Computed values

[DFT-r2SCAN] Ca2Ni4AlP3 (P-4m2): formation energy from the elements = -0.84 eV atom⁻¹